Calculations on a (100) slab of Ga₂PtMgSr in Imm2 (4.4 Å film) with r2SCAN+SOC yield a work function of 2.79 eV.
Calculations on a (010) slab of Ga₆Mn₅ in Immm (9.2 Å film) with DFT-PBEsol yield a work function of 4.24 eV.
Calculations on a (100) slab of NiTaSi in Pnma (9.2 Å film) with DFT-PBEsol yield a work function of 4.91 eV.
With DFT-r2SCAN, we obtain for a (110) film of PdPtSc₂ (about 9 Å thick, with Ru for the outermost Pd) a work function of 3.92 eV.
With DFT-HSE06, we obtain for a (001) slab of Zn₃CaGe₂ in C2/m (13.5 Å film) a work function of 3.01 eV.
With r2SCAN+D3(BJ)-ATM, we obtain for a (010) slab of Ag₂AsS₃ in Imm2 (17.1 Å film) a work function of 5.64 eV.
With DFT-HSE06, we obtain for a (001) slab of MoV₂O₆ in P4₂/mnm (8.2 Å film) a work function of 4.22 eV.
Calculations on a (110) film of ZnNi₂Mo (about 7 Å thick, with W for the outermost Mo) with DFT-r2SCAN yield a work function of 4.55 eV.
With v2-sregTM, we obtain for a (100) slab of RuCeSi₃ in I4mm (10.4 Å film) a work function of 4.10 eV.
With DFT-PBEsol, we obtain for a (110) slab of IrMnHf₂ in P4/mmm (11.2 Å film) a work function of 4.32 eV.
Calculations on a (110) slab of In₄Ag in I4/m (4.9 Å film) with mTASK yield a work function of 4.11 eV.
With DFT-HSE06, we obtain for a (100) slab of CuAgMg in P4/nmm (7.6 Å film) a work function of 3.81 eV.